At the r2SCAN+rVV10 level, a bilayer of α-In2Se3-type Al2Se3 (fourfold side down) on α-In2Se3-type Al2Se3 (fourfold side up) with its upper layer shifted 1/6 of the cell's long diagonal from AcBbA AcCbA stacking (sites lettered from the bottom, anions in capitals, AcBbA BaAcB is at 1/3) (remark: not checked against measurements) shows an energy relative to AcBbA BaAcB stacking of 36.86 meV per unit cell and an interlayer spacing d (between the facing atomic planes) of 3.674 Å.